- hexagonal MgTe in P6_422, #181, neutral tellurium-site vacancy, Mg-rich environment, 24 atoms per supercell: r²SCAN+D3(BJ) (remark: doubtful: it includes the strain energy of another functional's geometry) formation energy 2.31 eV
- orthorhombic MoSi4W in Cmmm, #65: GGA-PBE mean separation ⟨d⟩ between molybdenum and its 10 closest neighbors 2.626 Å